First-principles data

Formula	Space group	Case	Functional	Result
Al4PtNi	P2/m, #10	-	DFT (LDA)	V/N 13.8 Å^3/atom
Ta2MoC2Si	I4mm, #107	-	r2SCAN+SOC	density of states N(E) averaged over approximately E_F ± 0.2 eV 0.457 states/eV per atom
SrBeSi2As4	I-4, #82	-	r2SCAN+rVV10	enthalpy of formation -0.24 eV per atom
Zr2Al3Ge	Pmm2, #25	-	DFT (r2SCAN)	softest optical mode frequency at q = 0 (negative if unstable) 96.13 cm^-1
ScHf4Ti	Amm2	-1.2% biaxial strain in the (100) plane	hybrid DFT (HSE06)	density of states N(E) averaged over approximately E_F ± 0.2 eV 0.491 states/eV per atom; energy difference ΔE with respect to the unstrained lattice 3.996 meV per atom; ⟨σ_∥⟩ (tension positive) -2.573 GPa
CdHg2Zn3S6	Pmm2, #25	-	GLLB-SC	calculated VBM–CBM gap 1.75 eV
Bi3SbS4Te2	Cm	-	PET-OMAD-S+D3(BJ) (machine-learned potential)	V/N 25.9 Å^3/atom
Mg2GaPN4	Pmn2_1, #31	(001) biaxial strain, ε = +0.8%	PET-OMat-S (machine-learned potential)	V/N 11.4 Å^3/atom
Ni5AgSn2	Amm2	-	DFT (r2SCAN)	V/N 13.5 Å^3/atom
CaZnW2O8	I-4	-	PET-OMAD-S (machine-learned potential)	V/N 11.7 Å^3/atom
MoZn3Ga3	R-3m	-	DFT (PBEsol)	bulk resistivity at room temperature 39.1 μΩ-cm
AgZn2	P-3m1, #164	using the PtZn2 cell parameters	hybrid DFT (HSE06)	softest optical mode frequency at q = 0 (negative if unstable) 90.87 cm^-1